First-principles data

Q: What does WC give for a 2D sheet of Zr2VTiSe8?
A: The degree of spin polarisation around E_F is 64.61 % and the maximum site-projected spin moment is 1.388 Bohr magnetons.

Task: estimate the r²SCAN result for cubic perovskite BaRuO3 (space group Pm-3m) (on the lattice of BaFeO3).
Answer: degree of spin polarisation around E_F -43.30 %

Q: What does r²SCAN give for L12 PtNi3 (space group Pm-3m, no. 221)?
A: The degree of spin polarisation around E_F is -76.81 % and the maximum site-projected spin moment is 0.827 Bohr magnetons.

Task: estimate the LDA (VWN) result for CoAg2Al (space group P3m1) (at 5 GPa) (remark: doubtful).
Answer: degree of spin polarisation around E_F -27.13 % and maximum site-projected spin moment 0.843 Bohr magnetons

Q: What does PBE give for a sheet of Zr2WVSe8?
A: The degree of spin polarisation around E_F is 14.60 % and the maximum site-projected spin moment is 1.114 Bohr magnetons.

Task: estimate the PBE result for NaFeMnO4 (space group Imma, no. 74).
Answer: degree of spin polarisation around E_F -9.37 % and maximum site-projected spin moment 3.829 Bohr magnetons

Q: What does PBE give for YTi4Cu3O12 (space group Im-3, no. 204) (-0.8% uniaxial strain along [111]) (remark: doubtful: the average over energy may be far from the value at the Fermi level itself, and can even change the other way)?
A: The degree of spin polarisation around E_F is -73.90 %.

Task: estimate the optB88-vdW result for H2CoO2 (space group P-3m1).
Answer: degree of spin polarisation around E_F -99.92 % and maximum site-projected spin moment 2.616 Bohr magnetons